1. first-order saddle point for MoOCl$_3$ + HN(CH$_3$)$_2$ -> MoO(N(CH$_3$)$_2$)Cl$_2$ + HCl in the gas phase (protolysis step), via the spin-doublet route: ωB97X-D3(BJ) length of the breaking Mo–Cl bond 2.81 Å, Mayer bond order of the breaking Mo–Cl bond 0.37, length of the breaking H–N bond 1.74 Å, Mayer bond order of the breaking H–N bond 0.09, incipient Mo–N bond distance 1.97 Å, Mayer's bond order for the nascent molybdenum-nitrogen bond 0.89
2. protolytic elimination of HCl from MoOCl$_3$I + HI to form MoOCl$_2$I$_2$ in the gas phase: ωB97X-D3(BJ) Mo–Cl interatomic distance for the bond that reacts in the first reactant 2.27 Å, Mayer bond order in reactant 1 of the Mo–Cl bond involved in the reaction 1.07, Hirshfeld stockholder charge of the first reactant's molybdenum atom 0.76 e, bond distance d(H–I) (reactant 2, reacting bond) 1.61 Å, Mayer bond order of the reacting H-I bond in the second reactant 0.99
3. gas-phase ligand exchange MoHCp(CO)3 + AlCl3 → MoHCl(CO)3 + AlCpCl2: ωB97X-D3(BJ) d(Mo–Cl) of the new bond in the first product 2.29 Å, MBO(Mo–Cl) for the new bond in the first product 0.92, Hirshfeld partial charge on the Mo atom of the first product 0.42 e, Al–C internuclear separation for the new bond in the second-listed product 2.19 Å, Mayer's bond order for the new aluminum-carbon bond in the second-listed product 2.18, Al Hirshfeld charge (product 2) 0.46 e
4. the gas-phase abstraction MoCp2Cl2 + SiH3 → MoCp2Cl + SiH3Cl: ωB97X-D3(BJ) Mo–Cl interatomic distance for the bond that reacts in the first reactant 2.44 Å, Mayer bond order in reactant 1 of the Mo–Cl bond involved in the reaction 0.91, Hirshfeld stockholder charge of the first reactant's molybdenum atom 0.50 e
5. post-reactive complex for MoOCl$_4$ + Ga(CH$_3$)$_3$ → MoO(CH$_3$)Cl$_3$ + Ga(CH$_3$)$_2$Cl (ligand exchange, gas phase), singlet spin state: ωB97X-D3(BJ) d(Mo–Cl) for the bond broken by the reaction 2.67 Å, Mayer bond order of the reaction's scissile Mo–Cl bond 0.52, d(Ga–C) for the bond broken by the reaction 3.77 Å, Mayer bond order of the reaction's scissile Ga–C bond 0.00, molybdenum–carbon distance for the bond that the reaction forms 2.12 Å, Mayer bond order for the molybdenum–carbon bond established in the course of the reaction 1.10
6. the transition state of the gas-phase protolysis Mo(OH)2Cl2 + H2O → Mo(OH)3Cl + HCl, triplet path: ωB97X-D3(BJ) length of the breaking Mo–Cl bond 2.58 Å, Mayer bond order of the breaking Mo–Cl bond 0.51, length of the breaking H–O bond 1.34 Å, Mayer bond order of the breaking H–O bond 0.26, incipient Mo–O bond distance 1.97 Å, Mayer's bond order for the nascent molybdenum-oxygen bond 0.70